Calculated properties

PBEsol predicts that InAlSb2 (space group R3m) has an average volume per atom of 32 A^3/atom.
PBE predicts that α-W2C (space group P-3m1) (remark: doubtful: it includes the strain energy of another functional's geometry) has a total-energy difference E − E_Pbcn of 70.67 meV per atom.
PBEsol predicts that TaSi3C4 (space group Pm) has an average volume per atom of 16 A^3/atom.
rev-vdW-DF2 predicts that h-BN (space group P63/mmc) (+1.5% uniaxial strain along [0001]) has a mean lateral strain ε_lat of 0.004 %.
PBE gives PtIn2 (space group Fm-3m) a density of states within about 0.2 eV of the Fermi energy of 0.396 states/eV per atom and an average Fermi velocity of 11.05 10⁵ m/s.
PET-OMat-S (machine-learned potential) predicts that Pd6Si2Ge (space group P-6) has a heat of formation of -0.7 eV/atom.
LDA gives ordered Sn0.25Si0.25Ge0.5 (space group P3m1) a density of states within about 0.2 eV of the Fermi energy of 0.065 states/eV per atom.
r2SCAN predicts that a sheet of WMoS4 has a VBM depth below vacuum of 6.0 eV.
r2SCAN gives Sc3AlN4 (space group C2/m) a heat of formation of -1.9 eV/atom.
PET-OMat-S (machine-learned potential) gives Ba2HgMgO4 (space group P4/mmm) an elastic constant C44 of 8.41 GPa.
PBE gives Y2O3 (space group R-3c) (under biaxial strain of -2.4% in the (11-20) plane, other dimensions fixed) a mean NN distance of 2.204 Å, a minimum distance from O to its nearest neighbors of 2.204 Å and a longest O bond length in the first coordination shell of 2.340 Å.
RPBE predicts that Cu2Te (space group C2/c) has a theoretical E_g of 0.4 eV. In the lab, Cu2Te (phase not stated) shows an optical gap of 1.04 eV (approximate value, optical).